Computed values

According to r²SCAN, YIr2In5 (Immm) has an Y-site V$_{zz}$ of 14.5 ×10²¹ V/m² and an electric field gradient asymmetry η at the yttrium nucleus of 0.45.

At the r²SCAN level, Sc$_{2}$HfRu$_{3}$ (P4/mmm) shows a Sc-site V$_{zz}$ of -0.04 ×10²¹ V/m², an electric field gradient asymmetry η at the scandium nucleus of 0.00, a Sc quadrupolar coupling magnitude of 0.232 MHz, a Sc NQR frequency ν$_{NQR}$ (highest line) of 0.050 MHz, a Hf-site V$_{zz}$ of 0.98 ×10²¹ V/m² and an electric field gradient asymmetry η at the hafnium nucleus of 0.00.